Simulation summary

PBEsol run on NaSbSe2 (space group R-3m) finished: formation energy from the elements = -0.63 eV/atom
r²SCAN+D3(BJ) run on Bi2Se2ICl (space group P3m1), SL with (m, n) = (2, 2) finished: B0 = 23 GPa
r²SCAN+rVV10 run on Sn2CdGeSeSTe2 (space group Pm), SL with (m, n) = (2, 2) finished: average distance from Ge to its 3 nearest neighbors = 2.679 angstrom, average distance from Cd to its 3 nearest neighbors = 2.832 angstrom
PBEsol run on LaYMnRh2 (space group Pmmn), SL with (m, n) = (2, 2) finished: average volume per atom = 20.2 Å³/atom